[PBEsol on rescaled r2SCAN geometries] Cu2Al3 in P-3m1, free-standing 2.91 nm thick (10-10) film, 25 atomic layers, both faces Al-terminated, 300 K, current along [1-210] (remark: not checked against measurements): ballistic-limit G/W (chemical potential shift Δμ = -0.2 eV) = 20.9 G₀/nm, ballistic-limit G/W (chemical potential shift Δμ = -0.1 eV) = 21.0 G₀/nm, ballistic-limit G/W (chemical potential shift Δμ = +0.1 eV) = 20.5 G₀/nm, ballistic-limit G/W (chemical potential shift Δμ = +0.2 eV) = 20.5 G₀/nm
[RPBE on rescaled r2SCAN geometries] tantalum nitride in Fm-3m, No. 225, free-standing 3.08 nm thick (100) film, 14-monolayer film, J ∥ [001], 300 K (remark: not checked against measurements; partly reconstructed from the ideal cut): ballistic-limit G/W (chemical potential shift Δμ = -0.2 eV) = 48.3 G₀/nm, ballistic-limit G/W (chemical potential shift Δμ = -0.1 eV) = 50.2 G₀/nm, ballistic-limit G/W (chemical potential shift Δμ = +0.1 eV) = 50.9 G₀/nm, ballistic-limit G/W (chemical potential shift Δμ = +0.2 eV) = 50.6 G₀/nm
[DFT (r2SCAN)] Ni2Si in Pnma, free-standing 1.75 nm thick (001) film, 30 atomic layers, both faces Ni-terminated and cut 0.64 Å above the next Si layer, 300 K, current along [010] (remark: not checked against measurements): ballistic-limit G/W (chemical potential shift Δμ = -0.2 eV) = 10.9 G₀/nm, ballistic-limit G/W (chemical potential shift Δμ = -0.1 eV) = 11.7 G₀/nm, ballistic-limit G/W (chemical potential shift Δμ = +0.1 eV) = 13.2 G₀/nm, ballistic-limit G/W (chemical potential shift Δμ = +0.2 eV) = 15.1 G₀/nm
[PBEsol on rescaled r2SCAN geometries] Al3Ir in P6_3/mmc, No. 194, free-standing 0.46 nm thick (10-10) film, conduction along [0001] at 300 K, 4 layers of atoms, each face ending in aluminum (remark: not checked against measurements; partly reconstructed from the ideal cut): G_ball/W = 3.91 G₀/nm, ballistic conductance normalised to cross-sectional area = 0.656 ×10¹⁵ S/m², per-area ballistic conductance ratio (G/A)/(G/A)_bulk = 1.67, σ/σ_bulk (same constant τ) = 1.82
[DFT (r2SCAN)] OsAl in Pm-3m, No. 221, free-standing 3.15 nm thick (100) film, conduction along [011] at 300 K, 21 layers of atoms, each face ending in aluminum (remark: not checked against measurements): G_ball/W = 47.0 G₀/nm, ballistic conductance normalised to cross-sectional area = 1.16 ×10¹⁵ S/m², per-area ballistic conductance ratio (G/A)/(G/A)_bulk = 0.851, σ/σ_bulk (same constant τ) = 0.808
[PBEsol on rescaled r2SCAN geometries] zirconium trialuminide in I4/mmm, No. 139, free-standing 0.83 nm thick (101) film, D0₂₃, 17 atomic layers, symmetric Al termination, cleaved 0.49 Å above the next Al plane, 300 K, transport along [1-1-1] (remark: not checked against measurements): ballistic-limit G/W (chemical potential shift Δμ = -0.2 eV) = 3.90 G₀/nm, ballistic-limit G/W (chemical potential shift Δμ = -0.1 eV) = 3.46 G₀/nm, ballistic-limit G/W (chemical potential shift Δμ = +0.1 eV) = 3.50 G₀/nm, ballistic-limit G/W (chemical potential shift Δμ = +0.2 eV) = 3.85 G₀/nm
[PBEsol on rescaled r2SCAN geometries] zirconium disilicide in Cmcm, No. 63, free-standing 0.48 nm thick (110) film, 8-layer slab, Si-terminated on both sides, outermost Si–Si interlayer spacing 0.37 Å before relaxation, transport along [001] at 300 K (remark: not checked against measurements; partly reconstructed from the ideal cut): G_ball/W = 3.06 G₀/nm, ballistic conductance normalised to cross-sectional area = 0.501 ×10¹⁵ S/m², per-area ballistic conductance ratio (G/A)/(G/A)_bulk = 1.33, σ/σ_bulk (same constant τ) = 1.07
[PBEsol on rescaled r2SCAN geometries] purple plague in Fm-3m, No. 225, free-standing 0.8 nm thick (100) film, conduction along [001] at 300 K, 5 layers of atoms, each face ending in aluminum (remark: not checked against measurements): ballistic-limit G/W (chemical potential shift Δμ = -0.2 eV) = 9.22 G₀/nm, ballistic-limit G/W (chemical potential shift Δμ = -0.1 eV) = 10.2 G₀/nm, ballistic-limit G/W (chemical potential shift Δμ = +0.1 eV) = 9.98 G₀/nm, ballistic-limit G/W (chemical potential shift Δμ = +0.2 eV) = 9.47 G₀/nm
[DFT (r2SCAN)] hafnium nitride in Fm-3m, No. 225, free-standing 1.75 nm thick (110) film, 11-monolayer film, J ∥ [1-10], 300 K (remark: not checked against measurements; magnetic here, unlike the bulk, perhaps spuriously): ballistic-limit G/W (chemical potential shift Δμ = -0.2 eV) = 18.6 G₀/nm, ballistic-limit G/W (chemical potential shift Δμ = -0.1 eV) = 18.6 G₀/nm, ballistic-limit G/W (chemical potential shift Δμ = +0.1 eV) = 19.8 G₀/nm, ballistic-limit G/W (chemical potential shift Δμ = +0.2 eV) = 19.4 G₀/nm
[RPBE on rescaled r2SCAN geometries] TiSi2 in Fddd, free-standing 0.62 nm thick (010) film, with a the shortest axis and c the longest, 9 atomic layers, both faces Si-terminated and cut 0.72 Å above the next Ti layer, with 4.9 N atoms/nm² adsorbed in an ordered layer on the top face, 300 K, current along [10-1] (remark: not checked against measurements; partly reconstructed from the ideal cut): ballistic-limit G/W (chemical potential shift Δμ = -0.2 eV) = 2.36 G₀/nm, ballistic-limit G/W (chemical potential shift Δμ = -0.1 eV) = 2.00 G₀/nm, ballistic-limit G/W (chemical potential shift Δμ = +0.1 eV) = 3.17 G₀/nm, ballistic-limit G/W (chemical potential shift Δμ = +0.2 eV) = 2.87 G₀/nm
[RPBE on rescaled PBEsol geometries] Ni in Fm-3m, free-standing 1.84 nm thick (110) film, 15 atomic layers, 300 K, current along [1-10] (remark: not checked against measurements): ballistic-limit G/W (chemical potential shift Δμ = -0.2 eV) = 32.0 G₀/nm, ballistic-limit G/W (chemical potential shift Δμ = -0.1 eV) = 33.8 G₀/nm, ballistic-limit G/W (chemical potential shift Δμ = +0.1 eV) = 37.9 G₀/nm, ballistic-limit G/W (chemical potential shift Δμ = +0.2 eV) = 35.3 G₀/nm
[PBEsol + non-self-consistent spin-orbit coupling on rescaled r2SCAN geometries] Pd2Al3 in P-3m1, free-standing 3.1 nm thick (0001) film, 30 atomic layers, both faces Al-terminated and cut 1.02 Å above the next Pd layer, 300 K, current along [11-20] (remark: not checked against measurements): G_ball/W = 21.8 G₀/nm, ballistic conductance normalised to cross-sectional area = 0.546 ×10¹⁵ S/m², per-area ballistic conductance ratio (G/A)/(G/A)_bulk = 0.983, σ/σ_bulk (same constant τ) = 0.895
[PBEsol on rescaled r2SCAN geometries] Ti in P63/mmc, free-standing 1.27 nm thick (10-10) film, 10 atomic layers, both faces Ti-terminated and cut 0.85 Å above the next layer, 300 K, current along [1-210] (remark: not checked against measurements; functionals differ widely on its moments): G_ball/W = 12.8 G₀/nm, ballistic conductance normalised to cross-sectional area = 0.792 ×10¹⁵ S/m², per-area ballistic conductance ratio (G/A)/(G/A)_bulk = 1.21, σ/σ_bulk (same constant τ) = 0.893, relative contribution of the majority spin channel to the total ballistic conductance = 57 %
[RPBE on rescaled r2SCAN geometries] niobium in Im-3m, No. 229, free-standing 1.17 nm thick (110) film, 5 layers of atoms, upper face decorated with ordered fluorine adatoms (6.4 nm⁻²), J ∥ [001], T = 300 K (remark: not checked against measurements): G_ball/W = 21.2 G₀/nm, ballistic conductance normalised to cross-sectional area = 1.39 ×10¹⁵ S/m², per-area ballistic conductance ratio (G/A)/(G/A)_bulk = 0.733, σ/σ_bulk (same constant τ) = 0.603, ballistic conductance normalised by that of the bare film for the same transport direction = 0.854
[DFT (r2SCAN)] zirconium nitride in Fm-3m, No. 225, free-standing 3.04 nm thick (111) film, conduction along [1-21] at 300 K, 23 layers of atoms, each face ending in zirconium (remark: not checked against measurements; magnetic here, unlike the bulk, perhaps spuriously; functionals differ widely on its moments): G_ball/W = 23.8 G₀/nm, ballistic conductance normalised to cross-sectional area = 0.605 ×10¹⁵ S/m², per-area ballistic conductance ratio (G/A)/(G/A)_bulk = 0.534, σ/σ_bulk (same constant τ) = 0.324, relative contribution of the higher-conductance spin channel to the ballistic conductance = 50 %
[RPBE on rescaled r2SCAN geometries] CoSi in P213, free-standing 0.66 nm thick (100) film, 12 atomic layers, both faces Co/Si-terminated and cut 0.87 Å above the next Co/Si layer, with 5.2 Cl atoms/nm² adsorbed in an ordered layer on the top face, 300 K, current along the more conductive in-plane <100> axis (remark: not checked against measurements; a lower magnetic state may have been missed; functionals differ widely on its moments): ballistic-limit G/W (chemical potential shift Δμ = -0.2 eV) = 2.45 G₀/nm, ballistic-limit G/W (chemical potential shift Δμ = -0.1 eV) = 2.04 G₀/nm, ballistic-limit G/W (chemical potential shift Δμ = +0.1 eV) = 3.07 G₀/nm, ballistic-limit G/W (chemical potential shift Δμ = +0.2 eV) = 3.15 G₀/nm
[RPBE on rescaled r2SCAN geometries] ditantalum nitride in P-3m1, No. 164, free-standing 1.96 nm thick (0001) film, [11-20] transport at 300 K, 12 atomic layers, two Ta-terminated surfaces with an as-cut outer Ta–N interlayer distance of 1.26 Å (remark: not checked against measurements): G_ball/W = 15.3 G₀/nm, ballistic conductance normalised to cross-sectional area = 0.600 ×10¹⁵ S/m², per-area ballistic conductance ratio (G/A)/(G/A)_bulk = 0.883, σ/σ_bulk (same constant τ) = 0.625
[PBEsol on rescaled r2SCAN geometries] molybdenum in Im-3m, No. 229, free-standing 1.18 nm thick (111) film, 13 layers of atoms, upper face decorated with ordered chlorine adatoms (5.8 nm⁻²), J ∥ [1-21], T = 300 K (remark: not checked against measurements): ballistic-limit G/W (chemical potential shift Δμ = -0.2 eV) = 6.63 G₀/nm, ballistic-limit G/W (chemical potential shift Δμ = -0.1 eV) = 6.40 G₀/nm, ballistic-limit G/W (chemical potential shift Δμ = +0.1 eV) = 7.56 G₀/nm, ballistic-limit G/W (chemical potential shift Δμ = +0.2 eV) = 5.12 G₀/nm
[PBEsol on rescaled r2SCAN geometries] tantalum carbide in Fm-3m, No. 225, free-standing 1.74 nm thick (110) film, 11-monolayer film, J ∥ [1-10], 300 K (remark: not checked against measurements): G_ball/W = 15.4 G₀/nm, ballistic conductance normalised to cross-sectional area = 0.688 ×10¹⁵ S/m², per-area ballistic conductance ratio (G/A)/(G/A)_bulk = 0.636, σ/σ_bulk (same constant τ) = 0.376
[DFT (r2SCAN)] Mo2N in I41/amd, free-standing 1.12 nm thick (101) film, 18 atomic layers, both faces Mo-terminated and cut 0.94 Å above the next Mo/N layer, 300 K, current along [1-1-1] (remark: not checked against measurements): G_ball/W = 5.43 G₀/nm, ballistic conductance normalised to cross-sectional area = 0.374 ×10¹⁵ S/m², per-area ballistic conductance ratio (G/A)/(G/A)_bulk = 0.420, σ/σ_bulk (same constant τ) = 0.186
[PBEsol on rescaled r2SCAN geometries] WSi2 in I4/mmm, free-standing 1.14 nm thick (110) film, 5 atomic layers, with 5.6 N atoms/nm² adsorbed in an ordered layer on the top face, 300 K, current along [1-1-1] (remark: not checked against measurements): ballistic-limit G/W (chemical potential shift Δμ = -0.2 eV) = 7.51 G₀/nm, ballistic-limit G/W (chemical potential shift Δμ = -0.1 eV) = 6.85 G₀/nm, ballistic-limit G/W (chemical potential shift Δμ = +0.1 eV) = 6.27 G₀/nm, ballistic-limit G/W (chemical potential shift Δμ = +0.2 eV) = 5.32 G₀/nm
[DFT (r2SCAN)] molybdenum phosphide in P-6m2, No. 187, free-standing 3.02 nm thick (0001) film, thickness 19 atomic layers, two Mo-terminated surfaces, plus an ordered top-side N adlayer, areal density 5.5 at./nm², T = 300 K, I ∥ [1-100] (remark: not checked against measurements): ballistic-limit G/W (chemical potential shift Δμ = -0.2 eV) = 19.3 G₀/nm, ballistic-limit G/W (chemical potential shift Δμ = -0.1 eV) = 20.2 G₀/nm, ballistic-limit G/W (chemical potential shift Δμ = +0.1 eV) = 18.8 G₀/nm, ballistic-limit G/W (chemical potential shift Δμ = +0.2 eV) = 18.1 G₀/nm
[PBEsol on rescaled r2SCAN geometries] niobium phosphide in I4_1md, No. 109, free-standing 1.09 nm thick (112) film, 10-atomic-layer slab with inequivalent surfaces, ordered F overlayer adsorbed on the Nb-terminated top at a coverage of 3.4 atoms nm⁻², current in the [1-10] direction at 300 K (remark: not checked against measurements; functionals differ widely on its moments): G_ball/W = 3.24 G₀/nm, ballistic conductance normalised to cross-sectional area = 0.231 ×10¹⁵ S/m², per-area ballistic conductance ratio (G/A)/(G/A)_bulk = 3.21, σ/σ_bulk (same constant τ) = 1.42, ballistic conductance normalised by that of the bare film for the same transport direction = 0.878
[DFT (r2SCAN)] palladium monosilicide in Pnma, No. 62, free-standing 1.38 nm thick (010) film, 8-monolayer film, J ∥ [001], 300 K (remark: not checked against measurements): ballistic-limit G/W (chemical potential shift Δμ = -0.2 eV) = 4.81 G₀/nm, ballistic-limit G/W (chemical potential shift Δμ = -0.1 eV) = 5.42 G₀/nm, ballistic-limit G/W (chemical potential shift Δμ = +0.1 eV) = 6.21 G₀/nm, ballistic-limit G/W (chemical potential shift Δμ = +0.2 eV) = 6.78 G₀/nm
[PBEsol on rescaled r2SCAN geometries] VSi2 in P6222, free-standing 1.13 nm thick (10-10) film, 17 atomic layers, both faces Si-terminated and cut 0.64 Å above the next Si layer, 300 K, current along [1-210] (remark: not checked against measurements; functionals differ widely on its moments): ballistic-limit G/W (chemical potential shift Δμ = -0.2 eV) = 4.67 G₀/nm, ballistic-limit G/W (chemical potential shift Δμ = -0.1 eV) = 4.18 G₀/nm, ballistic-limit G/W (chemical potential shift Δμ = +0.1 eV) = 4.15 G₀/nm, ballistic-limit G/W (chemical potential shift Δμ = +0.2 eV) = 4.80 G₀/nm
[PBEsol + non-self-consistent spin-orbit coupling on rescaled r2SCAN geometries] TaSi2 in P6222, free-standing 2.4 nm thick (0001) film, 11 atomic layers, 300 K, current along [11-20] (remark: not checked against measurements): G_ball/W = 12.5 G₀/nm, ballistic conductance normalised to cross-sectional area = 0.405 ×10¹⁵ S/m², per-area ballistic conductance ratio (G/A)/(G/A)_bulk = 1.09, σ/σ_bulk (same constant τ) = 0.765
[DFT (r2SCAN)] TaAs in I41md, free-standing 0.59 nm thick (001) film, 4 atomic layers, unlike faces with the top one Ta-terminated, with 8.4 F atoms/nm² adsorbed in an ordered layer on the top face, 300 K, current along the less conductive in-plane <100> axis (remark: not checked against measurements): G_ball/W = 2.74 G₀/nm, ballistic conductance normalised to cross-sectional area = 0.363 ×10¹⁵ S/m², per-area ballistic conductance ratio (G/A)/(G/A)_bulk = 8.89, σ/σ_bulk (same constant τ) = 5.34
[DFT (r2SCAN)] titanium nitride in Fm-3m, No. 225, free-standing 5.08 nm thick (100) film, 24-monolayer film, J ∥ [011], 300 K (remark: not checked against measurements): G_ball/W = 79.7 G₀/nm, ballistic conductance normalised to cross-sectional area = 1.21 ×10¹⁵ S/m², per-area ballistic conductance ratio (G/A)/(G/A)_bulk = 0.967, σ/σ_bulk (same constant τ) = 0.927
[RPBE on rescaled r2SCAN geometries] Cu3Al in Pmmn, No. 59, free-standing 1.47 nm thick (100) film, with a the shorter of a and b, 7 atomic layers, 300 K, current flowing along [010] (remark: not checked against measurements): ballistic-limit G/W (chemical potential shift Δμ = -0.2 eV) = 16.5 G₀/nm, ballistic-limit G/W (chemical potential shift Δμ = -0.1 eV) = 16.1 G₀/nm, ballistic-limit G/W (chemical potential shift Δμ = +0.1 eV) = 18.0 G₀/nm, ballistic-limit G/W (chemical potential shift Δμ = +0.2 eV) = 17.9 G₀/nm
[PBEsol on rescaled r2SCAN geometries] ruthenium in P6_3/mmc, No. 194, free-standing 2.99 nm thick (0001) film, 14 layers of atoms, upper face decorated with ordered fluorine adatoms (7.9 nm⁻²), J ∥ [11-20], T = 300 K (remark: not checked against measurements): G_ball/W = 52.2 G₀/nm, ballistic conductance normalised to cross-sectional area = 1.36 ×10¹⁵ S/m², per-area ballistic conductance ratio (G/A)/(G/A)_bulk = 0.927, σ/σ_bulk (same constant τ) = 0.749, ballistic conductance normalised by that of the bare film for the same transport direction = 0.901
[RPBE on rescaled r2SCAN geometries] titanium trialuminide in I4/mmm, No. 139, free-standing 1.83 nm thick (101) film, Al3Ti-type (D022), 21 atomic planes, Al termination on both sides, truncated 0.87 Å above the next Al layer, 300 K, transport direction [1-1-1] (remark: not checked against measurements): G_ball/W = 9.28 G₀/nm, ballistic conductance normalised to cross-sectional area = 0.387 ×10¹⁵ S/m², per-area ballistic conductance ratio (G/A)/(G/A)_bulk = 0.770, σ/σ_bulk (same constant τ) = 0.605
[RPBE on rescaled r2SCAN geometries] Al2Sc in Fd-3m, No. 227, free-standing 1.07 nm thick (100) film, N = 11 layers, Al-terminated both sides, T = 300 K, current along the better-conducting in-plane <110> axis (remark: not checked against measurements): ballistic-limit G/W (chemical potential shift Δμ = -0.2 eV) = 4.75 G₀/nm, ballistic-limit G/W (chemical potential shift Δμ = -0.1 eV) = 5.26 G₀/nm, ballistic-limit G/W (chemical potential shift Δμ = +0.1 eV) = 5.36 G₀/nm, ballistic-limit G/W (chemical potential shift Δμ = +0.2 eV) = 5.80 G₀/nm